DFT results

GaMgCaSr (space group F4̄3m)
functional: HSEsol
elastic constant C44: 31.28 GPa
Poisson's ratio ν_H in the Hill approximation: 0.225
polycrystalline P-wave velocity: 4.208 km s⁻¹
isotropic aggregate V_S: 2.508 km s⁻¹
θ_D from elastic constants: 269.6 K

NiIrSr (space group Imma)
functional: HSE06
calculated E_gap: 0.00 eV

ZrHfGe2Sb2 (space group P4mm)
functional: HSE06
E_form: -0.62 eV/atom

AgInSe2 (space group R-3m)
functional: PET-OMAD-S (machine-learned potential)
wavenumber of the lowest-lying optical phonon at the Brillouin zone centre (negative if imaginary): 64.30 cm^-1

CdBe₃Te₄ (space group P4̄3m), cell parameters taken from Be₃ZnTe₄
functional: GGA-PBEsol
remark: without LO-TO splitting
highest Γ-point phonon frequency: 511 cm^-1

Al₇N₂P₄As (space group R3m)
functional: MACE-MPA-0 (machine-learned potential)
G_Hill: 37.36 GPa
Hill-averaged Young's modulus: 99.48 GPa
elastic constant C11: 142.4 GPa
elastic constant C12: 72.02 GPa
elastic constant C13: 64.98 GPa
elastic constant C33: 204.4 GPa

TaV5Se4 (space group Cmmm)
functional: HISS
average DOS within approximately ±0.4 eV of the Fermi level: 0.497 states/eV per atom

TaNb4CN4 (space group P3m1)
functional: r²SCAN
electron-phonon resistivity at 300 K: 23.8 uOhm cm

Ag₄CuZn (space group C2/m)
functional: GGA-PBEsol
volume: 15.3 Å³/atom

In₂CdGeAs₄ (space group I4̄2m), cell parameters taken from CdIn₂SiAs₄
functional: HSE06
calculated E_gap: 0.57 eV

ordered Sn₀.₂₅Ge₀.₇₅S₀.₅Se₀.₅ (space group R3m), -1.5% biaxial strain parallel to (0001), zero out-of-plane strain
functional: GGA-PBEsol
E(ε) − E(0): 4.300 meV atom⁻¹
mean in-plane stress (negative in compression): -2.182 GPa

ordered Ca₀.₅Ba₀.₅Se (space group R3̄m)
functional: HSE06+BSE
589 nm refractive index with excitonic contributions included: 2.607

MgGeSe₃ (space group R3̄)
functional: HSE06
volume: 22.3 Å³/atom

AuScO₂ (space group R3̄m), +3% biaxial strain parallel to (0001), zero out-of-plane strain
functional: SCAN+rVV10
E(ε) − E(0): 20.03 meV atom⁻¹
mean in-plane stress (negative in compression): 7.965 GPa

ordered Sr₀.₂₅Ca₀.₇₅O (space group Pm3̄m), (001) plane strained biaxially by +1%
functional: r2SCAN+D3(BJ)-ATM
wavenumber of the lowest-lying optical phonon at the Brillouin zone centre (negative if imaginary): 148.9 cm^-1
direction-averaged optical dielectric constant: 3.526
n_∞ (orientational average): 1.878
Δn (n_e − n_o): 0.003

HgCu₂GeS₂Te₂ (space group Fmm2), (010) plane strained biaxially by +0.8%
functional: PET-OMat-S (machine-learned potential)
E(ε) − E(0): 0.903 meV atom⁻¹
mean in-plane stress (negative in compression): 0.749 GPa

lead(II) oxide (PbO) (space group Fm3̄m)
functional: GGA-PBEsol
D_calc: 10.68 g/cm³
average nearest-neighbor distance: 2.589 Å
unit-cell parameter a: 5.178 Å
mean Pb-site bond distance (CN = 6): 2.589 Å
measured: PbO (phase not stated): density = 9.53 g/cm³

ordered Ba₀.₅Ca₀.₅Ag₂Sn₂ (space group Cmmm)
functional: GGA-PBEsol
volume: 25.0 Å³/atom

Sc₄Sb₃Se (space group Pm3̄m)
functional: PET-OMAD-S (machine-learned potential)
G_Hill: 42.02 GPa
Hill-averaged Young's modulus: 105.7 GPa
elastic constant C11: 181.0 GPa
elastic constant C12: 18.72 GPa
elastic constant C44: 26.16 GPa
Poisson's ratio ν_H in the Hill approximation: 0.258

ordered In₀.₂₅Ga₀.₂₅Al₀.₅P (space group Cm), -4.5% biaxial strain parallel to (001), zero out-of-plane strain
functional: PBE0
calculated E_gap: 2.45 eV

MgAgCsTe₂ (space group I4̄m2)
functional: PBEsol+D3(BJ)-ATM
static dielectric constant κ: 10.0

Sc₂Sr₃O₅Se (space group P4/mmm)
functional: MACE-MPA-0 (machine-learned potential)
remark: without LO-TO splitting
highest Γ-point phonon frequency: 679 cm^-1

ordered Al₀.₅Ga₀.₅N (space group P4/mmm), 3/3 superlattice
functional: GGA-PBEsol
lattice thermal conductivity at 300 K, averaged over x, y and z: 14.37 W/m-K
κ_L perpendicular to c at 300 K: 15.88 W/m-K
lattice thermal conductivity κ_L along c at 300 K: 11.36 W/m-K
lattice thermal conductivity (κ_xx + κ_yy + κ_zz)/3 at 300 K with one isotope per element: 14.43 W/m-K

NbHf₂C₃ (space group P3̄m1)
functional: r²SCAN
wavenumber of the lowest-lying optical phonon at the Brillouin zone centre (negative if imaginary): 116.9 cm^-1